DFT results

formula	symmetry	functional	remark	formation energy referenced to the Fm3̄m phases of Ba₂ZrTiO₆ and Sr₂ZrTiO₆ [meV atom⁻¹]
BaSrZrTiO6	F-43m	WC	doubtful: the cell and its end members may not have kept one structure	3.801